Calculated properties

* Ga2Al3BSb2As4 in #8: PBEsol volume per atom 23.1 Å3/atom
* Cd5Zn2Se3Te4 in #1, neutral interstitial F (F(i)), periodic cell with 28 atoms: r2SCAN calculated widest band gap in the vicinity of the Fermi level 1.184 eV, calculated energy separation between the highest filled and lowest empty states 0.000 eV
* HfOsP in #157, substitutional S on the P site (S(P)) (next to 6 Hf and 3 Os), 1/9 substitution: r2SCAN average DOS within approximately ±0.4 eV of the Fermi level 0.404 states/eV per atom
* ordered Zr1.5Ti1.5CN2 in #25, substitutional Hf on the Zr site (Hf(Zr)) (next to 6 N), 16.7% Hf substitution: r2SCAN unit cell dimension a 3.151 Å, unit-cell edge length b 4.467 Å, c 9.461 Å, ⟨d_NN⟩ (dopant site, 6-fold coordination) 2.208 Å, volume change per atom -0.462 %
* Cu2ZnSnS4 in #121, substitutional Pd on the Sn site (Pd(Sn)), 1/4 substitution: WC calculated energy separation between the highest filled and lowest empty states 0.000 eV
* SnPt4S10 in #2: HSE06 calculated widest band gap in the vicinity of the Fermi level 1.658 eV, calculated energy separation between the highest filled and lowest empty states 1.658 eV
* Fr3Cu3As2 in #166, substitutional S on the As site (S(As)), 1/8 substitution: LDA calculated widest band gap in the vicinity of the Fermi level 0.844 eV, calculated energy separation between the highest filled and lowest empty states 0.000 eV
* MgCd2Cl6 in #12, nanosheet, 2 ML: rVV10 cleavage energy 0.25 J m-2
* NiAgF2 (11-20) in #166, 4.4 Å thick layer: HSE06 (remark: doubtful: it includes the strain energy of another functional's geometry) specific surface energy 0.73 J m-2
* Hf4SnC2Bi in #187, neutral Bi on the Sn site (Bi(Sn)), periodic cell with 32 atoms: MS-B86bl average DOS within approximately ±0.4 eV of the Fermi level 0.401 states/eV per atom
* SnHfSe3 in #11: optB88-vdW volume per atom 28.0 Å3/atom
* SrTl2SnCl6 in #146, substitutional Pb on the Tl site (Pb(Tl)) (site 2 of 2), 1/8 substitution: LDA calculated widest band gap in the vicinity of the Fermi level 1.934 eV, calculated energy separation between the highest filled and lowest empty states 0.296 eV
* Ta3TiC4 (100) in #139, 11.0 Å thick layer: r2SCAN E_vac − E_F 3.54 eV
* TaPtSe5 in #63, nanosheet, 1 ML: MS-B86bl (remark: doubtful) E_vac − E_F 5.30 eV
* ZrTiSn in #189: PBEsol (remark: without LO-TO splitting) top zone-centre optical mode 281 1/cm
* Mn2Pd4InSn in #166, neutral Sn on the Mn site (Sn(Mn)), 32-site supercell, all Δμ = 0 relative to the elemental phases: SCAN+rVV10 (remark: doubtful: it includes the strain energy of another functional's geometry) E_form 0.95 eV